Simulation summary

We ran RPBE on rescaled r²SCAN geometries on a freestanding nanowire (growth direction [110], diameter 0.42 nm) of cubic Co1 Si1 in P2₁3, cubic (8 atoms/cell, cell formula Co₄Si₄) (remark: partly reconstructed from the ideal cut; another spin state competes) and found that its largest local magnetic moment on any atom is 1.60 μB, its lowest signed atom-resolved magnetic moment (positive along the largest moment) is -0.01 μB and its sum of local magnetic moments per 8-atom cell is 5.57 μB. When a freestanding (101̄0) thin film (t = 0.64 nm) of hexagonal Co in P6₃/mmc, hexagonal (6 atomic layers thick, outermost Co layer on each side 0.71 Å from the subsurface layer before relaxation) is calculated with GGA-PBEsol, the largest local magnetic moment on any atom is 1.76 μB, the lowest signed atom-resolved magnetic moment (positive along the largest moment) is 1.62 μB and the sum of local magnetic moments per 6-atom cell is 10.02 μB.